DFT results

* Pd2AgSn (space group P4/mmm): DFT (r2SCAN) average DOS within approximately ±0.4 eV of the Fermi level 0.469 states/eV per atom
* Y2Sb (space group Pnma), (001) surface, 14.4 Å film: DFT-PBEsol specific surface energy 1.04 J m-2
* TiSi3TaC5 (space group P3m1), Ta-site Zr (Zr_Ta), 1 out of 4: DFT-PBEsol average DOS within approximately ±0.4 eV of the Fermi level 0.205 states/eV per atom
* Ti2GaN (space group P63/mmc), Ga-site Au (Au_Ga), 1 out of 8: r²SCAN+SOC average DOS within approximately ±0.4 eV of the Fermi level 0.416 states/eV per atom